Calculated properties

1. O vacancy near the interface of SiO2 on polar 4H-SiC surfaces, 3.1 Å into the amorphous SiO2 from interface 1, the Si face, (0001), of 4H-SiC against SiO2, total charge 0, reaction: Si-Si + H2 → Si-H + H-Si: r2SCAN+rVV10 (remark: one path at one site in one model; not checked against measurements) activation barrier in the forward direction 1.63 eV, reverse barrier 2.47 eV, energy change of the reaction (products minus reactants) -0.83 eV
2. fluorine substituting for oxygen in amorphous indium gallium zinc oxide (In:Ga:Zn = 1:2:1), 3-fold O site, pre-defect bonds to Ga of 1.88/1.93/1.98 Å: DD-PBE0 (remark: a learned potential made the glass; not checked against measurements; one site in one model) reaction energy for filling the oxygen vacancy with ½F2 (charge state 0 → +1, Fermi level at the CBM, negative if favorable) -4.42 eV, reaction energy for filling the oxygen vacancy with ½F2 (charge state +2 → +1, Fermi level at the CBM, negative if favorable) -4.78 eV
3. amorphous SiO2 with 4.1 OH per nm², C atom (in a molecule with no bond to the surface; bonded to 3 H and N; one of 6 alike) of intact adsorbed HfCp(NMe2)3, coverage 0.69 per nm²: PBEsol ΔSCF on r2SCAN+rVV10 geometries (remark: not checked against measurements; one small patch, and a learned potential made the glass; the surface is metastable, as it has a lower form; at best metastable, as a reacted form is lower) XPS C 1s chemical shift referenced to C bonded to 3 H and one N in gaseous tris(dimethylamido)cyclopentadienylhafnium 0.11 eV
4. aqueous conversion of [Fe(C4H4O5)(H2O)4]⁺ (octahedral, sextet, ligand bound by 1 alcohol O and 1 carboxyl O, protonated at carboxyl O) to [Fe(C4H4O5)(H2O)3]⁺ (octahedral, sextet, ligand bound by 1 alcohol O and 2 carboxyl O, protonated at carboxyl O), balanced by liquid water; ligand, in any protonation state: L-malate: r2SCAN-D4/SMD//B3LYP-D4 with no outer waters (remark: not checked against measurements) standard Gibbs energy change (ΔG°, 25 °C) 13.9 kJ mol⁻¹
5. the gas-phase dissociative ionization e⁻ + AlH(NEt2) → AlH⁺ + NEt2 + 2 e⁻: r2SCAN-D4//ωB97X-D3(BJ) (remark: not checked against measurements) 0 K thermochemical threshold energy 10.58 eV
6. polar o-ZrO2 with 6.25% of the cations replaced by Yb and 1.56% of the O sites left vacant as compensation, zero stress, single Zr30Yb2O63 SQS, single domain, axis 1 ∥ long axis, axis 3 ∥ P (fluorite reference): HSE (remark: not checked against measurements) piezoelectric strain constant d33 -1.3 pm/V, piezoelectric strain constant d31 -3.2 pm/V, piezoelectric strain constant d32 -2.6 pm/V, piezoelectric strain constant d15 -3.4 pm/V, piezoelectric strain constant d24 7.6 pm/V, clamped-film piezoelectric coefficient d33,f along c -2.97 pm/V
7. reaction Br2* → 2 Br* on Mo/Si-terminated tetragonal MoSi2(110): harmonic transition-state theory on r2SCAN+rVV10//rev-vdW-DF2 (remark: the same calculation in rev-vdW-DF2 missed its lab check on barriers; no saddle, as the path falls straight to the products; a reactant or product has no intact minimum) 300 °C reverse rate constant per site at unit coverages, log10(k/s⁻¹) 4.6
8. substitutional Mo at the Ti site 4.2 Å below the Al-terminated γ-TiAl(110) surface, orientation given in four-atom-cell notation: RPBE on rescaled rev-vdW-DF2 geometries (remark: the same calculation in rev-vdW-DF2 missed its lab check on pure metals) Mo_Ti defect formation energy with chemical potentials from solid Mo and solid Ti 0.29 eV
9. bare Si(100), with buckled dimers (p(2×2)), C atom (in CH3; bonded to 3 H, and to Si of the surface) of reacted ZnMe2 (split into CH3Zn (on Si) and CH3 (on Si)), coverage 0.85 per nm²: PBEsol ΔSCF on r2SCAN+rVV10 geometries (remark: not checked against measurements; other products may be lower) core-level C 1s binding-energy shift (relative to C bonded to 3 H and Zn in gaseous ZnMe2) -0.54 eV
10. bare (0001)-oriented ruthenium surface, surface Ru atom (bonded to H and 9 Ru, and to As of the adsorbate; 0.1 Å above the adsorbate-free surface's top heavy atom; one of 3 alike) beside reacted AsH3 (split into As (on Ru) and 3 × H (on Ru)), surface coverage 0.99 nm⁻²: r2SCAN ΔSCF on r2SCAN+rVV10 geometries (remark: its lab check passed, but had no case like this; other products may be lower) Ru 3d5/2 core-electron binding energy (CEBE) from EF on a scale anchored to one measured line 279.72 eV, EB(Ru 3d5/2) − EB(substrate Ru 3d5/2) -0.28 eV, initial-state Ru 3d5/2 chemical shift referenced to the substrate signal -0.26 eV, final-state relaxation term in BE(Ru 3d5/2) − BE(substrate Ru 3d5/2) -0.02 eV
11. polar orthorhombic (Pca21) Hf0.5Zr0.5O2 with Ca on 6.25% of the cation sites and W on 6.25% of the cation sites, stress-free, one quasi-random Hf14Zr14Ca2W2O64 cell, lowest unconstrained path found for polarization reversal in 32 formula units: r2SCAN+rVV10 volume per cation site (TS) 34.08 Å³, computed VBM–CBM gap (at the transition state) 3.17 eV
12. adsorbed W(C2H4)F5 on W(110): rev-vdW-DF2 (remark: a bond is so stretched that an adsorbate may be little more than its pieces) total net Bader charge summed over the adsorbate atoms -1.92 e, ΔΦ (after minus before adsorption) at one adsorbate per 1.14 nm² 0.48 eV, harmonic ν_max of the adsorbate 2944 1/cm